DFT results

tantalum nitride Ta₄N₅ [I4/m], Cdᵢ
functional: r²SCAN
q_Bader(Cd): 1.09 e
atomic magnetic moment of cadmium: 0 μB
relaxation volume ΔV_rel: 11.3 Å^3
shortest Cd-N interatomic distance: 2.25 Å

tantalum nitride Ta₂N [P3̄1m], vacancy-mediated migration of cadmium, on Ta's site, paired with a vacancy of Ta
functional: r²SCAN
net atomic charge of Cd from Bader analysis, lowest-energy state: 0.18 e
magnetic moment of Cd in the lowest-energy state: 0 μB
relaxation volume Ω_rel of the lowest-energy state: -0.9 Å^3
closest Cd-N contact in the lowest-energy structure: 2.34 Å
closest Cd-Ta contact in the lowest-energy structure: 2.83 Å

titanium nitride TiN [Fm3̄m], vacancy-mediated migration of cadmium, on N's site, paired with a vacancy of N
functional: r²SCAN
net atomic charge of Cd from Bader analysis, lowest-energy state: -0.74 e
magnetic moment of Cd in the lowest-energy state: 0 μB
relaxation volume Ω_rel of the lowest-energy state: 17.3 Å^3
closest Cd-Ti contact in the lowest-energy structure: 2.36 Å
closest Cd-N contact in the lowest-energy structure: 2.93 Å

zincblende CdTe [F4̄3m], Br(Te), charge +1
functional: r²SCAN
⟨q_Bader⟩ over 4 Cd atoms at 3.0 Å from the defect centre: 0.65 e
⟨q_Bader⟩ over 11 Te atoms at 4.6 Å from the defect centre: -0.59 e